{"formula": "free-standing (001) slab of polar orthorhombic (Pca21) HfO2 with 6 cation layers", "case": "polar axis c, 1×2 cell, with 2 × (OH⁻ added on the positive face and H⁺ added on the negative face), doped with 1 Al for Hf and 1 F for O per 52 Å² cell, dopants in the outermost cation layer at the polarization's negative face", "xc": "r2SCAN+rVV10", "remark": "not checked against measurements", "solution energy (taking up corundum and HF and giving off monoclinic HfO2 and H2O) [eV per Al]": -1.660}